According to DFT-r2SCAN, Ti3Ta2B6 [Cmmm] has a Ti 3d PDOS at EF (states/eV/Ti atom) of 0.63, a Ta 5d PDOS at EF (states/eV/Ta atom) of 0.46 and a B 2p PDOS at EF (states/eV/B atom) of 0.065.
At the r2SCAN+rVV10 level, ZnInSnCl5 [C2/c] shows a mean atomic volume of 29.4 A^3/atom.
At the DFT-r2SCAN level, Ca4Al5Ge6 [Cmc21] shows a Drude plasma frequency of 2.60 eV, a Fermi-surface rms average of vF of 5.35 ×10⁵ m/s, a ρ·λ of 46.1 ×10⁻¹⁶ Ω m², a lowest plasma frequency ωp of 1.35 eV, a maximum plasma frequency of 4.04 eV and a best-axis ρλ of 22.8 ×10⁻¹⁶ Ω m².
At the r2SCAN shifted to the HSE06 gap level, Rb3Ru2O6 [R3] shows a long-wavelength refractive index of 2.46, an electronic contribution to the dielectric constant of 6.04, an index of refraction n for 589 nm light of 1.26, an optical birefringence (λ → ∞) of 1.239, a birefringence (λ = 589 nm) of 2.036 and a lowest photon energy with direct absorption coefficient α_dir ≥ 1 μm⁻¹ of 1.58 eV.